crystal	space group	case	functional	result
Cs4LiAgV2O8	Cm	-	HSE06 hybrid DFT	calculated bandgap energy 4.68 eV
AuCu3Sn4	C2/m	+1.6% biaxial strain in the (001) plane	r2SCAN meta-GGA	atomic volume 20.0 Å^3/atom